DFT results

r2SCAN+rVV10 predicts that C₁₅H₁₀BBrF₂N₂ [P1̄, triclinic] has a hole effective mass along a direction 4° from [11̄0] of 1.9 m₀ and a hole effective mass along a direction 6° from [110] of 19 m₀.
r2SCAN predicts that Rb₂In₄O₇ [P3̄1m, trigonal] has an effective mass of holes in the a–b plane of 2.9 m₀ and a hole effective mass along c of 5.0 m₀.
r2SCAN+U predicts that MgFeTiO₄ [P4₁, tetragonal] has a hole effective mass along c of 19 m₀.
r2SCAN+U gives Sr2FeMoO6 [P21/c] an effective mass of holes along c* of 1.0 m₀, an effective hole mass parallel to b of 3.6 m₀ and a hole effective mass along [100] of 6.0 m₀.